First-principles data

When HfCl4 adsorbed on a full inhibitor layer of dichlorodimethylsilane (bound by SiMe2Cl2 + H* → SiC2H6Cl* + HCl; 2.8 per nm²) on amorphous SiO2 with 4.1 OH per nm² (1.45 nm² cell) is calculated with r2SCAN+rVV10 (remark: not checked against measurements; one patch of a glass that a learned potential made; the slab has a lower form), the adsorption energy for molecular (undissociated) adsorption, negative if favourable is -0.47 eV.